Mo2FeCoIr4 (Pmmm), 1 + 1 superlattice
functional: DFT-r2SCAN
mean distance from Co to its 12 nearest neighbours: 2.677 Å

monoclinic IrFe2Co2Ni (P2, monoclinic), (1+1) SL
functional: DFT-PBEsol
mean distance from Co to its 12 nearest neighbours: 2.513 Å
mean distance from Fe to its 12 nearest neighbours: 2.513 Å